Within r2SCAN+rVV10, RbCu2ZrCl8 [P-1] is found to have a formation energy from the elements of -1.6 eV/atom. Within r2SCAN, Mg3Ag7Ga2 [I4/mmm] is found to have a worst-axis ρ0λ of 11.4 ×10⁻¹⁶ Ω m². Ba2CrF6 [Cmce] was studied in HSE06, where its calculated direct band gap equals 4.18 eV. BaSr2CaAu [P4/mmm] was studied in r2SCAN, where its single-crystal elastic constant C11 equals 37.2 GPa, its single-crystal elastic constant C12 equals 11.9 GPa, its single-crystal elastic constant C13 equals 11.7 GPa, its single-crystal elastic constant C33 equals 36.4 GPa, its single-crystal elastic constant C44 equals 10.2 GPa and its single-crystal elastic constant C66 equals 8.7 GPa. Within r2SCAN+U, FrMoF4 [P4/mbm] is found to have an abs(m_spin) on Mo (SOC) of 1.70 μB. Within r2SCAN, AgGa3(BO3)4 [R32] is found to have a DOS at EF of 0.11 per eV per atom. Within r2SCAN, Sr2YOsO6 [P21/c] is found to have a net spin moment of 0.0 μB per atom. Within r2SCAN, Na3WO3F3 [R3] is found to have a DOS effective mass md* of the conduction band of 3.2 m_e, a conduction-band effective DOS at 300 K of 1.4e+20 cm⁻³, an energy distance from the lowest conduction band to the next of 0.47 eV, a hole effective mass mp* of 14 m_e, a hole DOS mass mdh of 26 m_e and an effective valence band density of states (300 K) of 3.4e+21 cm⁻³. Ti2GeN [R-3m] was studied in r2SCAN, where its σ_abs/V for a small spherical nanoparticle in water at λ = 400–700 nm equals 17 μm²/μm³ and its σ_abs/V for a small spherical nanoparticle in water at λ = 700–1350 nm equals 6.1 μm²/μm³. Within r2SCAN, YFeCoB2 [I-4m2] is found to have a B0 of 148 GPa. RbKZnH4 [Cmcm] was studied in r2SCAN, where its K quadrupolar coupling magnitude equals 1.40 MHz, its frequency of the uppermost K NQR line equals 0.707 MHz, its electric field gradient (EFG) Vzz at zinc nuclei equals 1.10 ×10²¹ V/m², its zinc electric field gradient (EFG) asymmetry parameter equals 0.34, its Zn quadrupolar coupling magnitude equals 3.25 MHz and its frequency of the uppermost Zn NQR line equals 0.954 MHz. Within r2SCAN, Ti3Te [Pm-3m] is found to have a logarithmic derivative of the magnetic moment with respect to volume of 5.71 and a bulk modulus (K) of 113 GPa.